DFT results

[HSE06 hybrid DFT] Li2HgGeS2Se2 (C2): calculated band gap E_g = 2.30 eV
[r2SCAN0] Sr₆SnPbNF (F-43m): calculated band gap E_g = 1.13 eV